DFT results

| Crystal | Space group | Case | Theory | Result |
|---|---|---|---|---|
| HfTiSe$_4$ | Cmmm, No. 65 | +1.5% uniaxial strain along [100] | LDA | near-Fermi-level density of states (DOS, window half-width ≈ 0.2 eV) 0.160 states/eV per atom; strain energy per atom 2.515 meV per atom; uniaxial normal stress (compression negative) 2.373 GPa |
| Cd$_3$Al$_2$Ge$_3$C$_2$ | P-6m2, No. 187 | at 3 GPa | r2SCAN | cell volume per atom 18.3 A^3/atom |
| Hf2VN3 | P21/m | - | PBEsol | net magnetization 0.16 Bohr magnetons per atom |
| Sn$_2$PbSi$_5$ | Cmm2, No. 35 | +2% biaxial strain in the (001) plane | r2SCAN | unit cell dimension a 8.412 Å; lattice constant b 8.532 Å; c-axis lattice parameter 5.834 Å; theoretical density 4.641 g/cm³; ⟨d$_{NN}$⟩ 2.511 Å; shortest Pb nearest-neighbour distance 2.644 Å |